Simulation summary

[r2SCAN on HSE06 geometries] AlN, Hf_Al–Ge_Al center, charge +1, spin 1/2, about C1 symmetry, nucleus: Al with 4 N at 1.87 to 1.90 Å, 3.15 Å from the atom with the most spin (remark: this charge is never the stable one): quadrupole coupling constant C_Q(²⁷Al) = -2.72 MHz, N↑ − N↓ in the atom's Voronoi cell = 0.010 electrons
[PBEsol on HSE06 geometries] GaAs, Pt_Ga, charge +1, spin 1, about Cs symmetry, nucleus: As with 4 Ga at 2.45 to 2.46 Å, 6.16 Å from the atom with the most spin, mean of 2 alike (remark: the ground state is unsure; sensitive to the k-mesh; the isotropic part lacks core polarization; in a test radical the isotropic part was over 25% off the all-electron value): Fermi contact hyperfine constant of ⁷⁵As = 23.0 MHz, ⁷⁵As dipolar hyperfine coupling A_dip (A∥ = A_iso + 2A_dip) = 4.62 MHz
[PBEsol on rescaled r2SCAN geometries] Mo3Si [#223], substrate-free layer, 1.12 nm thick, parallel to the (110) plane, atomic layers: 13, termination: Si on both faces (remark: this method missed its lab check on elements' work functions): electron work function = 4.60 eV
[r2SCAN on r2SCAN+rVV10 geometries] bare, distorted (100) surface of cubic TaN, C atom (bonded to N and 3 C; one of 2 alike) of intact adsorbed W(NtBu)2(NMe2)2, adsorbed at a surface density of 0.65 × 10¹⁴ per cm² (remark: the thin slab distorts; the surface is metastable, as it has a lower form; at best metastable, as a reacted form is lower; a bond of the surface opens; the hole is probably overscreened in this small cell; a charge-transfer final state, so the main line may lie higher): net Bader charge of the core-ionized carbon atom, core-hole charge included = -0.60 e, adsorbate's uptake of Bader electrons in response to core ionisation (overstates the charge transfer) = 0.71
[r2SCAN] amorphous Ga-Zn oxide (Ga:Zn = 5:1), O atom (bonded to 3 Ga; to 4 Ga without the defect; 2.82 Å from the defect) at an O vacancy holding one H (charge -1; as H on metal; the missing O was bonded to 3 Ga and 1 Zn; nearest metals Ga at 1.6 Å, Ga at 1.7 Å, Ga at 2.3 Å, Zn at 2.6 Å and Ga at 3.4 Å) (remark: not checked against measurements; a learned potential made the glass; metals trap two of the electrons; without the cell's charged background, about 0.2 eV higher per unit of positive charge; with the core hole its sign may differ): initial-state O 1s binding energy relative to the average for oxygen in the defect-free film = -0.57 eV, initial-state O 1s core-level binding energy shift relative to the same atom in the defect-free structure = -0.35 eV
[HSE06] zinc-blende InP [F-43m], In on P's site, charge +1, spin 3/2, about Td symmetry, nucleus: In with 3 P at 2.54 Å and 1 In at 2.84 Å, 2.84 Å from the atom with the most spin, mean of 4 alike: N↑ − N↓ in the atom's Voronoi cell = 0.220 electrons, N_s↑ − N_s↓ in the atom's PAW sphere = 0.019 electrons, N_p↑ − N_p↓ in the atom's PAW sphere = 0.170 electrons, d-orbital spin population in the atom's PAW sphere = 0.027 electrons
[ωB97M-V//ωB97X-D3(BJ)] gas-phase protolysis SiH2(N(CH3)2)(NH2) + NH3 → SiH(N(CH3)2)(NH2)2 + H2 (remark: this method missed its lab check on activation energies): enthalpic barrier at 298 K from infinitely separated reactants along the singlet reaction path = 130.0 kJ mol⁻¹
[LAK ΔSCF on r2SCAN geometries] indium zinc oxide (amorphous, 5 In per 1 Zn), Zn atom (neighbours O at 1.87, 1.92, 1.96 and 2.21 Å; nearest metal Zn at 2.60 Å; 2.49 Å from the defect) at an O vacancy (charge +2; the missing O was bonded to 1 In and 2 Zn; nearest metals In at 2.2 Å, Zn at 2.3 Å, Zn at 2.5 Å, In at 3.2 Å and In at 3.7 Å) (remark: not checked against measurements; a learned potential made the glass; without the cell's charged background, about 0.2 eV higher per unit of positive charge): ΔBE(Zn 2p) relative to the Zn mean in the defect-free film = 0.42 eV
[PBEsol ΔSCF on r2SCAN+rVV10 geometries] OH-terminated anatase TiO2(001) (4.7 terminal OH nm⁻²), O atom (bonded to H and C, and to Ti of the surface) of intact adsorbed EtOH, adsorbed at a surface density of 0.78 × 10¹⁴ per cm² (remark: not checked against measurements; the real surface's full reconstruction is left out): core-level O 1s binding-energy shift relative to O bonded to H and C in gaseous EtOH = 0.34 eV
[PBEsol ΔSCF on HSE06 geometries] a-SiO2 on a-InGaZnO4, O atom (bonded to 1 Ga at 1.97 Å and 2 In at 2.10 to 2.11 Å; 2.4 Å from the defect's centre; 1.4 Å into the amorphous InGaZnO4 from the interface) at an O vacancy (charge +2; 2.2 Å into the amorphous InGaZnO4 from the interface) in a stack (remark: atoms' shifts narrowly missed their lab check; one small model of the interface; includes a wider rearrangement of the stack; an unsure alignment; the defect has rebonded away from its first site): O 1s binding energy shift relative to the average inside the defect-free amorphous InGaZnO4 = 0.31 eV, O 1s ΔBE (initial-state part, ref. mean BE inside a-InGaZnO4 without the defect) = 0.35 eV, core-hole relaxation contribution to the O 1s chemical shift vs. the defect-free a-InGaZnO4 interior average = -0.04 eV
[RPBE ΔSCF on r2SCAN+rVV10 geometries] clean (111) surface of copper, C atom (bonded to 2 H and 2 C; one of 2 alike) of intact adsorbed 3-hexyne, adsorbed at a surface density of 0.67 × 10¹⁴ per cm² (remark: not checked against measurements): core-level C 1s binding-energy shift (relative to C bonded to 2 H and 2 C in gaseous hexyne, after adding the adsorbate-free surface's work function) = -1.92 eV
[rev-vdW-DF2] bare monoclinic ZrO2(-111), ordered monolayer of the phosphonic acid C11H26NO3P (R-PO(OH)2 → RPO3H* + H*, R = 11-aminoundecyl, H* on a surface anion), 4.51 molecules per nm², 2 per cell (remark: this kind of calculation missed its lab check; such changes were mostly too negative; a proton has passed between the heads, so the equation gives their average form): work function shift relative to the uncoated surface, from the vacuum potential step in the absence of band bending = -1.21 eV
[rev-vdW-DF2] hydroxylated α-Al2O3(0001), with 15.3 bridging OH per nm², band of the antisymmetric C-H stretch of CH3 bonded to Si (6 modes per cell) at the reacting site before the step O-SiMe3* + Al2Me6 → O-Al2Me5* + SiMe4 (earlier: SiMe3(NMe2) binds at O-H and loses NMe2 as HNMe2), 1.4 nm² cell: mean bond length ⟨r⟩ of the stretching bonds = 1.104 Å
[DD-r2SCAN] HfZrO4 [Pc], Y on Zr's site next to a vacancy of O, on the O site with 1 Hf + 2 Zr neighbours at a mean 2.11 Å, net spin 0 μB at charge +1 and 1 μB at charge 0 (remark: such values missed their lab check): vertical photoluminescence energy for electron capture at charge +1 = 0.90 eV, vertical photoionisation energy for electron release from charge state 0 = 3.31 eV
[LAK on r2SCAN geometries] non-crystalline In–Ga–Zn oxide with [In]:[Ga]:[Zn] = 1:3:6, H atom (neighbours Zn at 1.58 Å (which has 2 O), Zn at 1.75 Å (3 O); nearest O at 2.57 and 2.84 Å) at an O vacancy holding one H (charge +1; as H on metal; the missing O was bonded to 1 Ga and 3 Zn; nearest metals Zn at 1.7 Å, Zn at 2.1 Å, Ga at 2.7 Å, Zn at 2.7 Å and Ga at 3.5 Å) (remark: such values missed their lab check, which had only other elements; a learned potential made the glass): ²H NMR quadrupolar coupling parameter C_Q = 0.078 MHz, asymmetry parameter of the nuclear quadrupole interaction = 0.28
[BEEF-vdW + harmonic transition-state theory on rescaled rev-vdW-DF2 geometries and vibrations] outward hopping of F atoms at the CoSi(100) surface with Co/Si termination, 5.1 F/nm² adlayer (4 per cell), initial state: weakest-bound atom at its most stable site up to 2.15 Å deep, final state: at its most stable surface site, others adsorbed throughout (remark: not checked against measurements; the saddle leads to a state with another adatom moved): decadic logarithm of the 200 °C rate coefficient in s⁻¹ = 12.6, decadic logarithm of the 300 °C rate coefficient in s⁻¹ = 12.6, decadic logarithm of the 400 °C rate coefficient in s⁻¹ = 12.7